cubic Ni₂₁V₂B₆ in Fm3̄m, no. 225, (100) surface, non-spin-polarized
functional: r2SCAN
surface energy: 2.8 J/m2

rhombohedral GdBaO₂ in R3̄m, no. 166, (112̄6) surface
functional: r2SCAN
surface energy: 0.6 J/m2

weberite-type TaDy₃O₇ in C222₁, no. 20, (011) surface
functional: r2SCAN
surface energy: 1.0 J/m2

TiSi2-type titanium digermanide, (100) surface
functional: r2SCAN
surface energy: 1.3 J/m2

orthorhombic Ni₂Co in Immm, no. 71, (015) surface
functional: r2SCAN
surface energy: 2.5 J/m2

orthorhombic CdNa₂S₂ in Ibam, no. 72, (121) surface
functional: r2SCAN+rVV10
surface energy: 0.5 J/m2

orthorhombic Cu₃BiS₃ in P2₁2₁2₁, no. 19, (110) surface
functional: r2SCAN+rVV10
surface energy: 0.6 J/m2

orthorhombic Zn₅Au₅Ca₂ in Pmmm, no. 47, (112) surface
functional: r2SCAN
surface energy: 1.0 J/m2

monoclinic MoW₃Ta₆ in P2₁/m, no. 11, (010) surface
functional: r2SCAN
surface energy: 2.9 J/m2

MnCo2Ga4 in P4/mmm, (100) surface
functional: r2SCAN
surface energy: 1.5 J/m2

hexagonal Y₃TlN₂ in P6₃/mmc, no. 194, (101̄1) surface
functional: r2SCAN
surface energy: 1.2 J/m2

monoclinic Nb₅Ta₂Ti₅ in C2/m, no. 12, (112̄) surface
functional: r2SCAN
surface energy: 2.2 J/m2

orthorhombic GaFeMn in Pnma, no. 62, (100) surface
functional: r2SCAN
surface energy: 1.7 J/m2

CaGe2O5 in P-1, (110) surface
functional: r2SCAN
surface energy: 0.7 J/m2

Tl2MnCl4 in P21/m, (101) surface
functional: r2SCAN+rVV10
surface energy: 0.2 J/m2

hexagonal Co₃Si in P6₃/mmc, no. 194, (0001) surface
functional: r2SCAN
surface energy: 1.7 J/m2

Hg2In2Te in R-3m, (0001) surface
functional: r2SCAN+rVV10
surface energy: 0.6 J/m2

Bi17In6SbO36 in P1, (2-10) surface
functional: r2SCAN
surface energy: 0.4 J/m2

Li2ZrO3 in C2/m, (001) surface
functional: r2SCAN
remark: may be polar
surface energy: 2.6 J/m2

Ta5Ge2As in I4/mcm, (211) surface
functional: r2SCAN
surface energy: 1.9 J/m2

tetragonal Pt₅GeP in P4/mmm, no. 123, (103) surface
functional: r2SCAN
remark: perhaps lowered by a distortion
surface energy: 0.8 J/m2

trigonal Sn₂AgNi in P3̄m1, no. 164, (0001) surface, non-spin-polarized
functional: r2SCAN
surface energy: 1.1 J/m2

Zn16GeSi16Sb31 in C2, (11-1) surface
functional: r2SCAN
surface energy: 0.6 J/m2

KAg23S8F8 in P1, (01-1) surface
functional: r2SCAN
surface energy: 0.4 J/m2

trigonal AlCo₃Mn₂ in P3̄m1, no. 164, (011̄2) surface
functional: r2SCAN
surface energy: 2.3 J/m2

tetragonal Be₂SrAs₂ in I4/mmm, no. 139, (102) surface
functional: r2SCAN+rVV10
surface energy: 0.7 J/m2

monoclinic BiAg₃Se₄ in C2/m, no. 12, (421̄) surface
functional: r2SCAN+rVV10
surface energy: 0.6 J/m2

theta-tantalum mononitride in P6̄m2, no. 187, (112̄0) surface
functional: PBEsol
surface energy: 3.5 J/m2

Ca3NBr3 in P21/m, (100) surface
functional: r2SCAN
surface energy: 0.2 J/m2

cubic Al₄InAgSe₈ in F4̄3m, no. 216, (210) surface
functional: r2SCAN
surface energy: 0.4 J/m2

pyrochlore Y2Ge2O7 in Fd-3m, (211) surface
functional: r2SCAN
surface energy: 1.5 J/m2

Mg2Ge2As3P in C2, (11-1) surface
functional: r2SCAN+rVV10
surface energy: 0.8 J/m2